Simulation summary

CO-adsorbed α-cristobalite SiO2 (101) surface, 4.9 single silanol groups/nm², associative (non-dissociative) adsorption at 0.61 nm⁻²
functional: RPBE-D3//r²SCAN+rVV10
remark: the same calculation in r2SCAN+rVV10 missed its lab check
adsorption energy (negative if bound): -0.18 eV